BaPdP2 in Cmcm by GGA-PBE -> calculated density 4.74 g/cm³, E_hull (compound itself excluded from the hull) 14 meV per atom, cohesive energy per atom 4.00 eV atom⁻¹
NaLiAuBi in Amm2 by GGA-PBE -> V/N 24.9 Å3/atom
BaCu2AcO5 in P4/mmm, temperature: 300 by PET-OMat, anharmonic (SCPH), static frequency at 300 K, on a structure that the potential relaxed and DFT didn't -> static-limit frequency of the softest q = 0 optical phonon at 300 K from SCPH with a machine-learned force field 39 cm^-1
SrP2O6 in Pc by r²SCAN -> formation energy per atom -2.68 eV atom⁻¹; vs experiment: SrP2O6 (phase not stated): formation enthalpy = -587.5 kcal/mol (derived from vapour pressure data, Knudsen effusion)
Rb2Li14Pb3O14 in Immm by r²SCAN -> r2SCAN electronic dielectric constant 3.47
CeMgSi2Te6 in R3 by r²SCAN -> net magnetization 0.00 μB/atom
CsFeP in P4/nmm by GGA-PBE -> formation energy per atom -0.44 eV atom⁻¹
Mn2NiAu2 in I4/mmm by r²SCAN -> calculated density 12.35 g/cm³, E_hull (compound itself excluded from the hull) 68 meV per atom, cohesive energy per atom 3.82 eV atom⁻¹, total density of states (TDOS) at E_F 0.40 per eV per atom
PdBi2 in Cmce by r²SCAN -> computed energy band gap 0.00 eV; vs experiment: PdBi2 (phase not stated): band gap = 0 eV (a metal, no gap)
Cs2KYCl6 in Fm-3m by r²SCAN0 -> formation energy per atom -2.52 eV atom⁻¹
O3-LiFeO2 by r²SCAN -> formation energy per atom -1.87 eV atom⁻¹; vs experiment: LiFeO2 (cubic, Fm-3m): formation enthalpy = -769 kJ/mol (298 K)
CrAs2O7 in P-1 by r²SCAN+U -> maximum atomic magnetic moment μ_max 1.72 μB, μ_0M_s 0.17 T, lowest energy among non-FM spin configurations, referenced to FM 2 meV per magnetic atom